DFT results

| formula | symmetry | case | theory | remark | result |
|---|---|---|---|---|---|
| gaseous bis(bis(trimethylsilyl)amido)tin (Sn(hmds)2) | - | Sn atom (bonded to 2 N), isolated-molecule calculation | RPBE ΔSCF on r²SCAN+rVV10 geometries | its calibration, in a metal, may not carry over | Sn 3d5/2 binding energy (referenced to the vacuum level, calibrated to one measured line) 491.55 eV |
| the gas-phase dissociative electron attachment e⁻ + ScBr2(NH2) → ScBr(NH2) + Br⁻ | - | - | B2GP-PLYP-D3(BJ)//ωB97X-D3(BJ) | not checked against measurements | thermodynamic threshold energy at 0 K 1.52 eV |
| BaPd2Bi2 | P21/m | r2SCAN cell and atomic positions, with c > a > b | PBEsol + Boltzmann transport with a constant relaxation time | the same calculation in r2SCAN missed its lab check on Hall coefficients for a constant mean free path; without dispersion, so weakly bound layers or chains may lie too far apart; so anisotropic that a polycrystal's value can lie far from the mean | direction-averaged initial slope dρ_H/dB of the ordinary Hall resistivity at 295 K (negative if electron-like) 3.60 ×10⁻¹⁰ m³/C |
| reaction Ru(dmbd)(CO)3* → Ru(CH3C(CH2)C(CH2)CH2)(CO)3* + H* on Al-terminated RuAl(100) precovered with 14.9 Al per nm² | - | 1.61 nm² cell, dmbd: 2,3-dimethylbutadiene | rev-vdW-DF2 | this method missed its lab check on clean surfaces' barriers; the layer is metastable; DFT didn't follow the whole path | apparent activation barrier, referenced to the gas-phase reactant -0.66 eV; ΔEa,app (covered − clean), with gas-phase reference states -0.16 eV |